DFT results

PBEsol+D3(BJ) gives CdSnO2 (Pmm2) (at 4 GPa) a theoretical band gap of 0.29 eV.